SiP2O6F2 (space group P-3), -1.5% biaxial strain in the (0001) plane / HSE06+D3 / electron effective mass m* 0.55 mₑ
In3Al2B3P8 (space group P222), +2% biaxial strain in the (010) plane / MS2 / electron effective mass m* 0.31 mₑ